Calculated properties

breaking of the Si-O bond in a cluster model of SiO2, SiF3-OSiH3, on reaction with F⁻ in the aqueous phase, explicit solvation by 4 further H2O, 1 mol dm⁻³ etchant, by an associative mechanism; DLPNO-CCSD(T)/CBS//B3LYP-D4 plus ωB97M-V/SMD solvation (remark: this method missed its lab check); free energy of intermediate 1 (adduct) at 25 °C with respect to the separated reactants: -26.5 kJ/mol; ΔG of TS2 vs. separated reactants (Si–O formation, 25 °C): -8.3 kJ/mol; G(INT2, adduct) − G(separated reactants) at 25 °C: -20.0 kJ/mol; ΔG(INT3, adduct) vs. separated reactants at 25 °C: 19.2 kJ/mol; Gibbs free energy change from the separated reactants to the fourth intermediate (an adduct) at 25 °C: -0.1 kJ/mol; ΔG(TS5, Si-O breaking) at 25 °C relative to separated reactants: -1.3 kJ/mol
the aqueous cleavage of the Si-N bond of SiF3-NH2 (a cluster model of silicon nitride) by H3PO4, 3 further explicit waters, etchant at 1 mol/L, associative path; ωB97M-V/C-PCM//B3LYP-D4 (remark: this method missed its lab check); free energy of intermediate 1 (adduct) at 25 °C with respect to the separated reactants: 11.9 kJ/mol
Si–Si bond rupture in aqueous medium with F⁻ as the etching species (silicon represented by the cluster SiF3–SiH2F), explicit solvation by 3 further H2O, 1 mol dm⁻³ etchant, by an associative mechanism; r²SCAN-D4/SMD//B3LYP-D4 (remark: this method missed its lab check); free energy of intermediate 1 (adduct) at 25 °C with respect to the separated reactants: -36.1 kJ/mol; ΔG of TS2 vs. separated reactants (Si–O formation, 25 °C): -23.1 kJ/mol; G(INT2, adduct) − G(separated reactants) at 25 °C: -30.4 kJ/mol; ΔG(INT3) vs. separated reactants (bond broken, new group on the center, 25 °C): 3.6 kJ/mol; ΔG(TS4) vs. separated reactants (2 H transfers, 25 °C): 9.9 kJ/mol; Gibbs free energy of the product complex relative to the separated reactants at 25 °C: -153.4 kJ/mol
breaking of the Si-Ge bond in a cluster model of SiGe, SiF3-Ge(GeH3)3, on reaction with F⁻ in the aqueous phase, explicit solvation by 3 further H2O, 1 mol dm⁻³ etchant, by an associative mechanism; ωB97M-V/C-PCM//B3LYP-D4 (remark: this method missed its lab check); free energy of intermediate 1 (adduct) at 25 °C with respect to the separated reactants: -26.1 kJ/mol; ΔG of TS2 vs. separated reactants (Si–O formation, 25 °C): -13.2 kJ/mol; G(INT2, adduct) − G(separated reactants) at 25 °C: -24.3 kJ/mol; ΔG(TS3, Si–Ge cleavage) vs. separated reactants at 25 °C: -4.5 kJ/mol; ΔG(INT3) vs. separated reactants (bond broken, new group on the center, 25 °C): -20.1 kJ/mol; relative Gibbs energy of TS4 (hydrogen transfer, 25 °C, separated reactants taken as zero): -15.9 kJ/mol
Ga–As bond cleavage in Ga(OH)2(H2O)-AsH2 (a cluster model of GaAs) by H2SO4 in aqueous solution, via initial addition of the incoming ligand to the metal, 1 M etchant as a preformed complex, 3 added explicit waters; ωB97M-V/C-PCM//B3LYP-D4 (remark: this method missed its lab check; includes the metal's uptake of water; the metal may hold too few waters); G_rel(INT1), separated-reactant reference, intact bond and no new group other than water on the metal, 25 °C: -7.7 kJ/mol
Si–O bond cleavage in SiF3-OPO(OH)2 (phosphosilicate glass model cluster) via acidic hydrolysis with aqueous H3O⁺, explicit solvation by 3 further H2O, 1 mol dm⁻³ etchant, by an associative mechanism; r²SCAN-D4/SMD//B3LYP-D4 (remark: this method missed its lab check; probably too high, as the hydronium must stay beside the bond); free energy of intermediate 1 (adduct) at 25 °C with respect to the separated reactants: -0.4 kJ/mol
F⁻-induced rupture of the Si–Si bond in the model SiGe cluster SiF3-Si(SiH3)2GeH3 in water, explicit solvation by 3 further H2O, 1 mol dm⁻³ etchant, by an associative mechanism; r²SCAN-D4/SMD//B3LYP-D4 (remark: this method missed its lab check); free energy of intermediate 1 (adduct) at 25 °C with respect to the separated reactants: -24.7 kJ/mol; ΔG of TS2 vs. separated reactants (Si–O formation, 25 °C): -4.2 kJ/mol; G(INT2, adduct) − G(separated reactants) at 25 °C: -16.8 kJ/mol; ΔG(INT3) vs. separated reactants (bond broken, new group on the center, 25 °C): -7.9 kJ/mol; Gibbs free energy of the product complex relative to the separated reactants at 25 °C: -115.0 kJ/mol
aqueous-phase Si–O bond scission in the SiO2 cluster model Si(OSiH3)3-OH by HF in the presence of H3PO4, explicit solvation by 3 extra waters, 1 molar etchant in preassociated form, associative channel; PBE0-D3(BJ)/SMD//B3LYP-D4 (remark: this method missed its lab check); free energy of intermediate 1 (adduct) at 25 °C with respect to the separated reactants: 42.7 kJ/mol